Simulation summary

Compound & Case & Functional & Remark & Pd 3d5/2 core-level binding energy (CLBE, Fermi-level reference, aligned to one measured peak) [eV] & Pd 3d5/2 chemical shift referenced to the substrate's own Pd 3d5/2 line [eV] & ΔBE_initial(Pd 3d5/2) vs. substrate peak [eV] & Relaxation contribution to the Pd 3d5/2 chemical shift with respect to the substrate peak [eV] \\
\hline
bare Pd(111) & surface Pd atom (bonded to H and 9 Pd; level with the adsorbate-free surface's top heavy atom; one of 6 alike) beside reacted trisilylamine (split into H6NSi3 (on Pd) and 3 × H (on Pd)), coverage 0.95 per nm² & r²SCAN ΔSCF on r²SCAN+rVV10 geometries & its lab check passed, but had no case like this; other products may be lower & 335.07 & -0.01 & -0.29 & 0.28 \\